DFT results

Q: What does r2SCAN give for rhombohedral Cu2 Ga1 O4 (#166)?
A: The net magnetization is 0.00 μB/atom.